Computed values

When Cu vacancy in Cu2HgGeSe2S2 (C2) is calculated with HSE06, the (0/-) acceptor level above the valence band is 0.02 eV and the (0/-) acceptor level below the conduction band is 0.74 eV.

When the point defect Hf_Si in α-quartz silicon dioxide is calculated with r2SCAN (remark: at or just beyond a band edge in HSE06), the (0/-) acceptor level above the valence band is 6.81 eV.

We ran CCSD(T) embedded in RPA+ on boron interstitial migration in rhombohedral lithium tantalate (q = +3) (remark: this method missed its lab check) and found that its activation energy for migration along [1 2 1̄] is 1.22 eV.

When the point defect N_O in Ba₂O₆SnTi (Fm3̄m) is calculated with r2SCAN with HSE06 band edges, the number of unpaired electrons (q = +1) is 2, the number of unpaired electrons (q = 0) is 1 and the number of unpaired electrons (q = -1) is 0.00.

When Cu₃Sr₂ (P3̄m1) is calculated with r2SCAN+rVV10, the cell volume per atom is 26.4 Å3/atom.

When F_O-Ga_Mg in magnesia (Fm3̄m) is calculated with HSE06, the (2+/0) transition level above the valence band is 4.69 eV and the (2+/0) transition level below the conduction band is 1.85 eV.

We ran r2SCAN+rVV10 with HSE06 band edges on the point defect Mg_In in CdInPS (R3m) and found that its (0/-) acceptor level above the valence band is 0.06 eV and its (0/-) acceptor level below the conduction band is 1.52 eV.

We ran HSE06 on a (102) slab of AsNdOZn (P4/nmm) (terminated by ZnO over As, from the bulk band edges) (remark: 4f levels left out) and found that its EA is 2.64 eV.

When a (0001) slab of C₃GaZr₄ (P6₃/mmc) (terminated by Ga over Zr) is calculated with r2SCAN, the work function φ is 4.50 eV.

When Nb_Hf-v_O in monoclinic hafnia (P2₁/c) is calculated with PBE0, the pair binding energy (Nb_Hf⁺ + v_O²⁺ -> (Nb_Hf-v_O)³⁺, positive if bound) is -0.35 eV, the pair binding energy (Nb_Hf⁺ + v_O⁺ -> (Nb_Hf-v_O)²⁺, positive if bound) is 0.23 eV, the pair binding energy (Nb_Hf⁰ + v_O⁺ -> (Nb_Hf-v_O)⁺, positive if bound) is 0.47 eV, the pair binding energy (Nb_Hf⁰ + v_O⁰ -> (Nb_Hf-v_O)⁰, positive if bound) is 0.61 eV, the pair binding energy (Nb_Hf⁻ + v_O⁰ -> (Nb_Hf-v_O)⁻, positive if bound) is 0.52 eV and the pair binding energy (Nb_Hf⁻ + v_O⁻ -> (Nb_Hf-v_O)²⁻, positive if bound) is 0.47 eV.

We ran HSE06 on B_Si-Cl_C in 4H-silicon carbide and found that its pair binding energy (B_Si⁻ + Cl_C³⁺ -> (B_Si-Cl_C)²⁺, positive if bound) is 2.99 eV, its pair binding energy (B_Si⁻ + Cl_C²⁺ -> (B_Si-Cl_C)⁺, positive if bound) is 2.56 eV, its pair binding energy (B_Si⁻ + Cl_C⁺ -> (B_Si-Cl_C)⁰, positive if bound) is 2.18 eV and its pair binding energy (B_Si⁻ + Cl_C⁰ -> (B_Si-Cl_C)⁻, positive if bound) is 1.64 eV.

When AgGaSSe (I2₁2₁2₁) is calculated with r2SCAN, the cell volume per atom is 23.1 Å3/atom.

When the point defect v_Mg in HgMg₃Te₄ (P4̄3m) (in the growth that favours it most) is calculated with r2SCAN+rVV10 with HSE06 band edges (remark: further charges may be stable), the midgap formation energy is 1.65 eV.

We ran r2SCAN with HSE06 band edges on Li on Zn's site in MgZnO2 (Pmc21) (remark: further charges may be stable) and found that its emission linewidth at 300 K for electron capture by the 0 charge state is 0.58 eV.

When the point defect v_C in C₁₅H₁₀CdO₆ (P2/c) (site 4g at 0.24 0.37 0.13, in equilibrium with the phases into which the crystal would decompose) is calculated with r2SCAN+rVV10 with HSE06 band edges, the midgap formation energy is 0.71 eV.

When a (010) slab of AlInS₅Sr₂ (Cmc2₁) (terminated by InS over S) is calculated with r2SCAN, the occupied surface-state energy referenced to the valence band top is 0.55 eV, the depth of empty surface states below the conduction band minimum is 0.20 eV and the average surface stress (fxx + fyy)/2 (positive in tension) is 0.2 N/m.

We ran r2SCAN+rVV10 on a (010) slab of C₆H₄Cl₂CuN₂S (P2₁/m) (terminated by Cl over Cu and, on the other side, terminated by H over C) and found that its surface energy γ̄ (mean of top and bottom surfaces) is 0.26 J/m^2, its depth of empty surface states below the conduction band minimum is 0.68 eV and its mean surface stress (fxx + fyy)/2 (tension positive) is 0.7 N/m.

When the point defect v_O in HZO (P2₁) (site 2a at 0.43 0.14 0.37) is calculated with r2SCAN with HSE06 band edges (remark: further charges may be stable), the ZPL energy for hole capture by the +1 charge state is 3.52 eV, the E_rel (h⁺ capture at q = +1) is 0.98 eV, the average phonon energy ⟨ħω⟩ for hole trapping at a defect of charge +1 is 53 meV, the lower-bound estimate of the Huang–Rhys parameter S for hole trapping in charge state +1 is 18.6, the classical activation barrier to radiationless hole capture at a centre of charge +1 is 1.64 eV and the free-to-bound emission peak (radiative hole capture, initial q = +1) is 2.53 eV.

When Cd vacancy in CdAl4As4Se (R3m) is calculated with DD-RSH-CAM (remark: further charges may be stable), the (+/-) transition level above the valence band is 0.14 eV, the (+/-) transition level below the conduction band is 2.28 eV, the (-/2-) double acceptor level above the valence band is 1.22 eV and the (-/2-) double acceptor level below the conduction band is 1.20 eV.

When the point defect v_H in C₆H₁₂O₂ (P1̄) (site 2i at 0.13 0.22 0.2) is calculated with r2SCAN+rVV10 with HSE06 band edges, the number of unpaired electrons (q = +1) is 0.00, the number of unpaired electrons (q = 0) is 1 and the number of unpaired electrons (q = -1) is 0.00.

We ran r2SCAN on AsBaFZn (P4/nmm) and found that its ΔE_hull is 0.0 meV/atom, its atomization energy per atom is 3.93 eV/atom and its crystal density is 5.75 g/cm^3.

When the point defect v_Ge in AsBe₂Ge₂P₃ (C2) is calculated with r2SCAN with HSE06 band edges (remark: further charges may be stable), the ZPL of the conduction-band-to-defect transition (initial charge state +1) is 1.24 eV, the reorganisation energy λ for electron capture by a centre of charge +1 is 0.40 eV, the average phonon energy for electron capture in charge state +1 is 28 meV, the lower bound on the Huang–Rhys factor S for electron capture in charge state +1 is 14.5, the classical barrier for electron capture by multiphonon emission at a center of charge +1 is 0.44 eV and the PL band maximum ħω_max for radiative capture of a CBM electron in charge state +1 is 0.84 eV.

When S on O's site in MoO3-II (P21/m) (site 2e at 0.6 0.25 0.18) is calculated with r2SCAN+rVV10 with HSE06 band edges, the ZPL of the conduction-band-to-defect transition (initial charge state +4) is 1.81 eV, the reorganisation energy λ for electron capture by a centre of charge +4 is 0.18 eV, the average phonon energy for electron capture in charge state +4 is 69 meV, the lower bound on the Huang–Rhys factor S for electron capture in charge state +4 is 2.6, the classical barrier for electron capture by multiphonon emission at a center of charge +4 is 3.65 eV and the PL band maximum ħω_max for radiative capture of a CBM electron in charge state +4 is 1.63 eV.

When the (1-10) surface of Cu2ZnSnSe3S (P1) (ending in CuSe over ZnSe) is calculated with r2SCAN, the work function φ is 5.53 eV.